First-principles data

[r2SCAN with HSE06 band edges] stannic sulfite in P2₁/c, point defect Liᵢ: unpaired electron count at charge +1 = 0.00, unpaired electron count at charge 0 = 1
[r2SCAN+rVV10 with HSE06 band edges] Na₃Tm₂InSe₆ in C2/m, point defect Vac_In (remark: further charges may be stable): unpaired electron count at charge +3 = 0.00, unpaired electron count at charge +2 = 1, unpaired electron count at charge +1 = 0.00, unpaired electron count at charge -2 = 1, unpaired electron count at charge -3 = 0.00